First-principles data

Crystal	Symmetry	Theory	Remark	Result
Zn2SiS4	C2, #5	DFT-r2SCAN	-	formation energy -0.83 eV per atom
Ba2Sc3Sn2O2	I4/mmm, #139	DFT-r2SCAN	the magnetic order is undecided	net magnetic moment 0.12 μB per atom